1. bare Mo(110), inhibitor layer of methoxytrimethylsilane (bound by SiMe3(OMe) → SiC4H11O* + ½ H2), 1.54 nm² cell: r2SCAN+rVV10 (remark: this method missed its lab check on layers' densities and losses) reaction energy per added molecule (from 0 to 0.7 per nm²) -1.28 eV, reaction energy per added molecule (from 0.7 to 1.3 per nm²) -1.02 eV, reaction energy per added molecule (from 1.3 to 2 per nm²) -1.37 eV, reaction energy per added molecule (from 2 to 2.6 per nm²) -1.10 eV, reaction energy per added molecule (from 2.6 to 3.3 per nm²) 0.62 eV
2. model of the native oxide film on cobalt, wurtzite CoO(0001) with bridging OH at a surface density of 5.7 nm⁻², inhibitor layer of butylphosphonic acid (bound by BuPO3H2 → PC4H10O3* + H*), slab cell with a surface area of 1.40 nm²: optB88-vdW//r2SCAN+rVV10 (remark: r2SCAN+rVV10 missed its lab check on layers' densities and losses; some protons have moved; this method nearly closes the oxide's gap) reaction energy per added molecule (from 0 to 0.7 per nm²) -3.01 eV, reaction energy per added molecule (from 0.7 to 1.4 per nm²) -3.69 eV, reaction energy per added molecule (from 1.4 to 2.1 per nm²) -3.34 eV, reaction energy per added molecule (from 2.1 to 2.8 per nm²) -2.13 eV, reaction energy per added molecule (from 2.8 to 3.6 per nm²) -1.46 eV
3. bare TiN(100), inhibitor layer of aniline (bound by aniline → C6H6N* + ½ H2), 1.78 nm² cell: r2SCAN+rVV10 (remark: this method missed its lab check on layers' densities and losses; its electronic state is in doubt) reaction energy per added molecule (from 3.4 to 3.9 per nm²) -0.96 eV, reaction energy per added molecule (from 3.9 to 4.5 per nm²) -0.97 eV, reaction energy per added molecule (from 4.5 to 5 per nm²) -0.23 eV
4. bare W(110) substrate, ordered monolayer of the thiol C4H10S (R-SH → RS* + ½ H2, R = butyl): BEEF-vdW on rev-vdW-DF2 geometries (remark: not checked against measurements; a small difference, which magnifies errors) reaction energy per added molecule (on going from 3.54 to 4.04 per nm², negative if favourable) -2.4 eV, reaction energy per added molecule (on going from 4.04 to 4.72 per nm², negative if favourable) -2.0 eV
5. a-SiO2 with an OH site density of 4.1 sites/nm², inhibitor layer of 3-hexyne (bound by hexyne + H* → C6H11*), slab cell with a surface area of 1.45 nm²: r2SCAN+rVV10 (remark: this method missed its lab check on layers' densities and losses; one patch of a glass that a learned potential made; the slab has a lower form; this layer may not form) reaction energy per added molecule (from 0 to 0.7 per nm²) -1.68 eV, reaction energy per added molecule (from 0.7 to 1.4 per nm²) -1.50 eV, reaction energy per added molecule (from 1.4 to 2.1 per nm²) -1.55 eV, reaction energy per added molecule (from 2.1 to 2.8 per nm²) -1.41 eV, reaction energy per added molecule (from 2.8 to 3.4 per nm²) -1.17 eV, reaction energy per added molecule (from 3.4 to 4.1 per nm²) -0.42 eV
6. clean Cu2O(111) surface, ordered monolayer of the carboxylic acid C12H24O2 (R-COOH → RCOO* + H*, R = undecyl, H* on a surface anion): optB88-vdW on rev-vdW-DF2 geometries (remark: not checked against measurements; a non-stoichiometric surface may be more stable; a small difference, which magnifies errors; at one density or more, not every molecule is bonded to the surface; at one density or more, protons moved, so the layer isn't quite the equation's product; at one density or more, includes a rearrangement of the surface) reaction energy per added molecule (on going from 3.23 to 4.84 per nm², negative if favourable) -2.3 eV
7. bare rutile TiO2(110), ordered monolayer of the phosphonic acid C12H27O3P (R-PO(OH)2 → RPO3H* + H*, R = dodecyl, H* on a surface anion): r2SCAN+rVV10 on rev-vdW-DF2 geometries (remark: not checked against measurements; sensitive to the slab's thickness; a small difference, which magnifies errors; at one density or more, not every molecule is bonded to the surface; at one density or more, protons moved, so the layer isn't quite the equation's product) reaction energy per added molecule (on going from 3.49 to 5.23 per nm², negative if favourable) -1.9 eV
8. Si(111), with one H on each top Si atom, ordered monolayer of the alkyne C12H5F17 (Si-H* + R-C≡CH → Si-CH=CHR*, R = 1H,1H,2H,2H-perfluorodecyl): rev-vdW-DF2 (remark: not checked against measurements; a small difference, which magnifies errors) reaction energy per added molecule (on going from 2.23 to 2.61 per nm², negative if favourable) -2.5 eV, reaction energy per added molecule (on going from 2.61 to 3.13 per nm², negative if favourable) -3.3 eV
9. a-HfO2 with an OH site density of 6.7 sites/nm², inhibitor layer of (diethylamino)trimethylsilane (bound by SiMe3(NEt2) + H* → SiC3H9* + C4H11N), slab cell with a surface area of 1.19 nm²: r2SCAN+rVV10 (remark: this method missed its lab check on layers' densities and losses; one patch of a glass that a learned potential made) reaction energy per added molecule (from 0 to 0.8 per nm²) -1.07 eV, reaction energy per added molecule (from 0.8 to 1.7 per nm²) -1.10 eV, reaction energy per added molecule (from 1.7 to 2.5 per nm²) -0.80 eV, reaction energy per added molecule (from 2.5 to 3.3 per nm²) -0.51 eV
10. bare monoclinic WO3(001), ordered monolayer of the sulfonic acid C12H26O3S (R-SO3H → RSO3* + H*, R = dodecyl, H* on a surface anion): r2SCAN+rVV10 on rev-vdW-DF2 geometries (remark: not checked against measurements; a small difference, which magnifies errors; at one density or more, protons moved, so the layer isn't quite the equation's product) reaction energy per added molecule (on going from 1.84 to 3.69 per nm², negative if favourable) -2.5 eV
11. pristine α-Al2O3(0001), ordered monolayer of the sulfonic acid C8H18O3S (R-SO3H → RSO3* + H*, R = octyl, H* on a surface anion): BEEF-vdW on rev-vdW-DF2 geometries (remark: not checked against measurements; a small difference, which magnifies errors) reaction energy per added molecule (on going from 2.56 to 3.41 per nm², negative if favourable) -3.1 eV, reaction energy per added molecule (on going from 3.41 to 5.11 per nm², negative if favourable) -0.7 eV
12. bare Co(0001) substrate, ordered monolayer of the carboxylic acid C12H24O2 (R-COOH → RCOO* + ½ H2, R = undecyl): BEEF-vdW on rev-vdW-DF2 geometries (remark: not checked against measurements; a small difference, which magnifies errors) reaction energy per added molecule (on going from 3.81 to 4.76 per nm², negative if favourable) -1.7 eV, reaction energy per added molecule (on going from 4.76 to 5.44 per nm², negative if favourable) -0.1 eV
13. disordered RuO2 layer on Ru(0001), with 3.8 OH per nm² (a model of ruthenium's native oxide), inhibitor layer of butanethiol (bound by BuSH + OH* → C4H9S* + H2O), 1.57 nm² cell: r2SCAN+rVV10 (remark: this method missed its lab check on layers' densities and losses; one patch of a glass that a learned potential made; sensitive to the site) reaction energy per added molecule (from 0 to 0.6 per nm²) -1.60 eV, reaction energy per added molecule (from 0.6 to 1.3 per nm²) -1.51 eV, reaction energy per added molecule (from 1.3 to 1.9 per nm²) -1.40 eV
14. amorphous MoO3 with 4.1 OH/nm² (model of the native oxide on Mo), inhibitor layer of (dimethylamino)trimethylsilane (bound by SiMe3(NMe2) + H* → SiC3H9* + C2H7N), slab cell with a surface area of 1.46 nm²: HSE06-D3(BJ)//r2SCAN+rVV10 (remark: r2SCAN+rVV10 missed its lab check on layers' densities and losses; one patch of a glass that a learned potential made) reaction energy per added molecule (from 0 to 0.7 per nm²) -1.13 eV, reaction energy per added molecule (from 0.7 to 1.4 per nm²) -1.07 eV, reaction energy per added molecule (from 1.4 to 2 per nm²) -0.83 eV, reaction energy per added molecule (from 2 to 2.7 per nm²) -0.64 eV, reaction energy per added molecule (from 2.7 to 3.4 per nm²) -0.34 eV
15. clean copper (111) surface, inhibitor layer of bis(dimethylamino)dimethylsilane (bound by SiMe2(NMe2)2 → SiC6H17N2* + ½ H2), slab cell with a surface area of 1.48 nm²: rev-vdW-DF2//r2SCAN+rVV10 (remark: r2SCAN+rVV10 missed its lab check on layers' densities and losses; this layer may not form) reaction energy per added molecule (from 0 to 0.7 per nm²) 0.03 eV, reaction energy per added molecule (from 0.7 to 1.3 per nm²) 0.14 eV
16. bare C54-TiSi2(001), inhibitor layer of butanethiol (bound by BuSH → C4H9S* + H*), 1.57 nm² cell: rev-vdW-DF2//r2SCAN+rVV10 (remark: r2SCAN+rVV10 missed its lab check on layers' densities and losses; the slab has a lower form) reaction energy per added molecule (from 0 to 0.6 per nm²) -2.06 eV, reaction energy per added molecule (from 0.6 to 1.3 per nm²) -2.15 eV, reaction energy per added molecule (from 1.3 to 1.9 per nm²) -2.14 eV, reaction energy per added molecule (from 1.9 to 2.6 per nm²) -1.93 eV, reaction energy per added molecule (from 2.6 to 3.2 per nm²) -1.79 eV, reaction energy per added molecule (from 3.2 to 3.8 per nm²) -1.76 eV